Fe(IO3)3 (ferric iodate) [No. 173] by r2SCAN+U => density 4.91 g/cm³, energy above competing phases -47 meV/atom [experiment: Fe(IO3)3 (phase not stated): density = 4.8 g/cm³ (293 K)]
beta-mercury(II) sulfide [No. 216] by r2SCAN+rVV10 => density 7.54 g/cm³, energy above competing phases 42 meV/atom, cohesive energy 2.11 eV/atom, states at Fermi level 0.00 per eV per atom [experiment: density = 7730 kg/m³ (β, 298 K), cohesive energy = 95 kcal/mol, or 2.06 eV per atom (four-coordinate structure)]
Mg3Se4 [No. 18] by r2SCAN+rVV10 => density 3.80 g/cm³, cohesive energy 3.48 eV/atom
Ca11Si2N10 [Cm], no spin by DFT-r2SCAN => density 2.61 g/cm³, cohesive energy 4.57 eV/atom
Ba3V2Se8 [No. 220] by DFT-r2SCAN => density 4.47 g/cm³, energy above competing phases -5 meV/atom, cohesive energy 4.26 eV/atom
TiSe (titanium(II) selenide) [No. 194] by DFT-r2SCAN => density 6.07 g/cm³, energy above competing phases 16 meV/atom, cohesive energy 4.87 eV/atom, states at Fermi level 0.24 per eV per atom
HgCdAs2P2 [No. 7] by r2SCAN+rVV10 => density 5.87 g/cm³, energy above competing phases 49 meV/atom, cohesive energy 2.59 eV/atom
SnTe2 (tin ditelluride) [No. 164] by r2SCAN+rVV10 => density 6.42 g/cm³, energy above competing phases 50 meV/atom, cohesive energy 2.97 eV/atom, states at Fermi level 0.32 per eV per atom